Simulation summary

At the BEEF-vdW level, orthorhombic Hf₂CuSi₄(0 0 1) in Cmcm (slab thickness = 7.3 Å) shows a work function Φ of 4.51 eV. According to HSE06, the (010) surface of AgCu6 in Immm (3.5 Å film) has a work function Φ of 4.46 eV. According to r2SCAN, tetragonal Ta₅Ga₃(1 0 1) in I4/mcm (slab thickness = 11.3 Å) has a work function Φ of 4.27 eV. According to HSE06, an isolated sheet of orthorhombic Sn₃CuO₄ in Amm2 (layer count 2) (remark: doubtful) has a work function Φ of 4.79 eV.